Calculated properties

At the LDA level, a gallium substitutional on silicon in La2RhSi3 (lanthanum rhodium silicide) (space group P6/mmm) (1 out of 12) shows a D(E) averaged from about 0.4 eV below to about 0.4 eV above EF of 0.521 states/eV per atom.